Calculated properties

According to DFT-r2SCAN, K3AuH4 (space group Pmmn) has a b-axis electron effective mass of 0.51 m_0, an electron mass parallel to the a-axis of 0.56 m_0 and a m$_{e}$*[001] of 0.58 m_0.
According to DFT-r2SCAN, Sr₂Pb₂DyCu₃O₈ (space group P4/mmm, No. 123) has a m$_{e}$* (∥ ab) of 0.69 m_0 and a m$_{e}$*[001] of 3.2 m_0.
According to r²SCAN+rVV10, RbYMgTe$_{3}$ (space group Cmcm) has an electron mass parallel to the a-axis of 0.26 m_0, a m$_{e}$*[001] of 1.2 m_0 and a b-axis electron effective mass of 1.2 m_0.
At the DFT-r2SCAN level, CsVO2(SO4) (space group Pbcm) shows a m$_{e}$*[001] of 1.5 m_0.